First-principles data

Q: What does transition-state theory on r²SCAN+rVV10 give for the reaction GeCl4 → GeCl3* + Cl* on 2×1-reconstructed Ge(100) with both atoms of each dimer terminated by one H apiece (1.28 nm² supercell, gas pressure 10 Pa) (remark: this method missed its lab check on sticking probabilities; from a constrained structure, not a true saddle; with estimated vibrations)?
A: The activation energy of the reaction from the adsorbed state, from the local Arrhenius slope at 250 °C is 1.07 eV, the log10 A (s⁻¹), reaction from the adsorbed state, 250 °C is 12.4, the log10(k/s⁻¹) from the adsorbed state at 250 °C is 2.1, the lg(k_rev/s⁻¹), T = 250 °C is -1.0 and the log10 of the gross forward rate per site in s⁻¹ at 250 °C, not corrected for the reverse reaction is -6.9.

Q: What does transition-state theory on ωB97M-V//r²SCAN+rVV10 give for the reaction N-H* + HfCp2Me2 → N-Hf(C5H5)2Me* + CH4 (HfCp2Me2 = bis(cyclopentadienyl)dimethylhafnium) at a full inhibitor layer of acetic acid (bound by AcOH + NH2* → C2H3O2* + NH3; 4.3 per nm²) on amorphous Si3N4 film surface with NH2 and NH site densities of 4.3 and 4.3 nm⁻², respectively (1.16 nm² supercell, gas pressure 10 Pa) (remark: not checked against measurements; from a constrained structure, not a true saddle; its edge-sharing tetrahedra may be unusually reactive; one patch of a glass that a learned potential made; the slab has a lower form; with estimated vibrations)?
A: The activation energy of the reaction from the adsorbed state, from the local Arrhenius slope at 250 °C is 1.77 eV, the log10(k/s⁻¹) from the adsorbed state at 250 °C is -6.1, the lg(k_rev/s⁻¹), T = 250 °C is 7.4 and the log10 of the reactive uptake coefficient at 250 °C is -15.4.

Q: What does transition-state theory on r²SCAN+rVV10 give for the reaction O-H* + ZrCl4 → O-ZrCl3* + HCl on a-HfO2 slab with 6.7 surface OH per nm² (1.19 nm² supercell, gas pressure 10 Pa) (remark: this method missed its lab check on sticking probabilities; includes a surface proton's move; one patch of a glass that a learned potential made; with estimated vibrations)?
A: The activation energy of the reaction from the adsorbed state, from the local Arrhenius slope at 250 °C is 0.95 eV, the log10 A (s⁻¹), reaction from the adsorbed state, 250 °C is 12.9, the log10(k/s⁻¹) from the adsorbed state at 250 °C is 3.7 and the lg(k_rev/s⁻¹), T = 250 °C is 11.3.

Task: estimate the transition-state theory on optB88-vdW//r²SCAN+rVV10 result for the reaction Mo(cht)(CO)3 → Mo(cht)(CO)2* + CO (Mo(cht)(CO)3 = tricarbonyl(cycloheptatriene)molybdenum) at a full inhibitor layer of bis(dimethylamino)dimethylsilane (bound by SiMe2(NMe2)2 + H* → SiC4H12N* + C2H7N; 1.8 per nm²), less one molecule per cell, on a-Al2O3 slab with 7.2 surface OH per nm² (1.11 nm² supercell, gas pressure 10 Pa) (remark: not checked against measurements; one patch of a glass that a learned potential made; the slab has a lower form; with estimated vibrations).
Answer: activation energy of the reaction from the adsorbed state, from the local Arrhenius slope at 250 °C 1.52 eV, log10(k/s⁻¹) from the adsorbed state at 250 °C -1.5, lg(k_rev/s⁻¹), T = 250 °C 7.7 and log10 of the reactive uptake coefficient at 250 °C -8.9

Q: What does transition-state theory on r²SCAN+rVV10 give for the reaction Zr(NMe2)4 → C8H23N4Zr* + H* (by C-H scission; Zr(NMe2)4 = tetrakis(dimethylamido)zirconium) on Ru(0001) (clean surface) (1.01 nm² supercell, gas pressure 10 Pa) (remark: this method missed its lab check on sticking probabilities; crowded by its periodic images)?
A: The activation energy of the reaction from the adsorbed state, from the local Arrhenius slope at 250 °C is 0.31 eV, the log10 A (s⁻¹), reaction from the adsorbed state, 250 °C is 13.2, the log10(k/s⁻¹) from the adsorbed state at 250 °C is 10.2, the lg(k_rev/s⁻¹), T = 250 °C is 4.0 and the log10 of the reactive uptake coefficient at 250 °C is 0.0.

Q: What does transition-state theory on rev-vdW-DF2//r²SCAN+rVV10 give for the reaction MoCp2H2 → MoH(C5H5)2* + H* (MoCp2H2 = bis(cyclopentadienyl)dihydridomolybdenum) at a full inhibitor layer of acetic acid (bound by AcOH → C2H3O* + O* + ½ H2; 3.9 per nm²), less one molecule per cell, on Mo(110) (clean surface) (1.54 nm² supercell, gas pressure 10 Pa) (remark: not checked against measurements; a higher saddle may lie on the way; an unconfirmed saddle; the inhibitors move aside, over an unknown barrier; with estimated vibrations)?
A: The activation energy of the reaction from the adsorbed state, from the local Arrhenius slope at 250 °C is 0.66 eV, the log10(k/s⁻¹) from the adsorbed state at 250 °C is 6.8, the lg(k_rev/s⁻¹), T = 250 °C is 7.1 and the log10 of the reactive uptake coefficient at 250 °C is -0.7.

Task: estimate the transition-state theory on r²SCAN+rVV10 result for the reaction Ru(EtCp)2 → C14H17Ru* + H* (by C-H scission; Ru(EtCp)2 = bis(ethylcyclopentadienyl)ruthenium) at a full inhibitor layer of bis(dimethylamino)dimethylsilane (bound by SiMe2(NMe2)2 → SiC4H12N* + C2H6N*; 1.3 per nm²), less one molecule per cell, on bare W(110) (1.48 nm² cell, gas at 10 Pa) (remark: not checked against measurements; with estimated vibrations).
Answer: activation energy of the reaction from the adsorbed state, from the local Arrhenius slope at 250 °C 0.55 eV, log10 A (s⁻¹), reaction from the adsorbed state, 250 °C 13.1, log10(k/s⁻¹) from the adsorbed state at 250 °C 7.8, lg(k_rev/s⁻¹), T = 250 °C 3.7 and log10 of the reactive uptake coefficient at 250 °C 0.0

Q: What does transition-state theory on rev-vdW-DF2//r²SCAN+rVV10 give for the reaction MoCl5 → MoCl4* + Cl* at a full inhibitor layer of pyridine (bound by pyridine → C5H4N* + ½ H2; 4.5 per nm²) on bare (100) face of TiN (1.78 nm² supercell, gas pressure 10 Pa) (remark: not checked against measurements; each molecule is taken to wait as the bound ion; from a constrained structure, not a true saddle; its electronic state is in doubt; the adsorbed precursor is ionized, so this holds only at about one per cell; the top may be a constrained point on the way into the layer; with estimated vibrations)?
A: The activation energy of the reaction from the adsorbed state, from the local Arrhenius slope at 400 °C is 0.74 eV, the log10(k/s⁻¹) from the adsorbed state at 400 °C is 5.8 and the log10 of the gross forward rate per site in s⁻¹ at 400 °C, not corrected for the reverse reaction is 4.1.

Q: What does transition-state theory on r²SCAN+rVV10 give for the reaction O-H* + Si2Cl6 → O-Si(SiCl3)Cl2* + HCl at a full inhibitor layer of (dimethylamino)trimethylsilane (bound by SiMe3(NMe2) + H* → SiC3H9* + C2H7N; 2.8 per nm²), less one molecule per cell, on a-SiO2 slab with 4.1 surface OH per nm² (1.45 nm² supercell, gas pressure 10 Pa) (remark: not checked against measurements; one patch of a glass that a learned potential made; the slab has a lower form; with estimated vibrations)?
A: The activation energy of the reaction from the adsorbed state, from the local Arrhenius slope at 400 °C is 1.17 eV, the log10 A (s⁻¹), reaction from the adsorbed state, 400 °C is 11.7, the log10(k/s⁻¹) from the adsorbed state at 400 °C is 2.9, the lg(k_rev/s⁻¹), T = 400 °C is 4.7 and the log10 of the reactive uptake coefficient at 400 °C is -10.8.

Task: estimate the transition-state theory on HSE06-D3(BJ)//r²SCAN+rVV10 result for the reaction O-H* + Mo(MeCp)(CO)2(NO) → O-Mo(CO)2(NO)* + MeCpH (Mo(MeCp)(CO)2(NO) = dicarbonyl(methylcyclopentadienyl)(nitrosyl)molybdenum) on amorphous TiO2 with 4.1 OH per nm² (1.46 nm² cell, gas at 10 Pa) (remark: r2SCAN+rVV10 missed its lab check on sticking probabilities; one patch of a glass that a learned potential made).
Answer: activation energy of the reaction from the adsorbed state, from the local Arrhenius slope at 250 °C 1.07 eV, log10(k/s⁻¹) from the adsorbed state at 250 °C 2.5, lg(k_rev/s⁻¹), T = 250 °C 8.6 and log10 of the reactive uptake coefficient at 250 °C -6.3

Task: estimate the transition-state theory on ωB97M-V//r²SCAN+rVV10 result for the reaction O-H* + Ru(EtCp)2 → O-Ru(EtCp)* + EtCpH (Ru(EtCp)2 = bis(ethylcyclopentadienyl)ruthenium) at a full inhibitor layer of aniline (bound by aniline + OH* → C6H6N* + H2O; 2.3 per nm²), less one molecule per cell, on m-ZrO2(-111) hydroxylated with 4.5 bridging OH nm⁻² (1.33 nm² supercell, gas pressure 10 Pa) (remark: not checked against measurements; an unconfirmed saddle; with estimated vibrations).
Answer: activation energy of the reaction from the adsorbed state, from the local Arrhenius slope at 250 °C 2.85 eV, log10(k/s⁻¹) from the adsorbed state at 250 °C -15.0, lg(k_rev/s⁻¹), T = 250 °C 8.4 and log10 of the reactive uptake coefficient at 250 °C -21.1

Q: What does transition-state theory on rev-vdW-DF2//r²SCAN+rVV10 give for the reaction Si-H* + HfCpCl3 → Si-Cl* + HfH(C5H5)Cl2 (HfCpCl3 = trichloro(cyclopentadienyl)hafnium) on 2×1-reconstructed Si(100) with both atoms of each dimer terminated by one H apiece (1.18 nm² supercell, gas pressure 10 Pa) (remark: this method missed its lab check on sticking probabilities)?
A: The activation energy of the reaction from the adsorbed state, from the local Arrhenius slope at 250 °C is 1.11 eV, the log10(k/s⁻¹) from the adsorbed state at 250 °C is 1.2, the lg(k_rev/s⁻¹), T = 250 °C is 10.0 and the log10 of the reactive uptake coefficient at 250 °C is -13.0.